With HSE03, we obtain for the V-Al-Zn compound V$_2$Al$_3$Zn$_3$ [C222, no. 21] (remark: doubtful) an elastic Debye temperature of 482.2 K. Calculations on La2Co2Al [Immm] with r2SCAN meta-GGA yield a density of 6.813 g/cm³, a mean distance to the nearest neighbour of 2.644 Å, a lattice constant a of 4.218 Å, a lattice constant b of 5.779 Å, a lattice constant c of 8.452 Å and a mean distance from the Co site to its 10 nearest neighbours of 2.896 Å.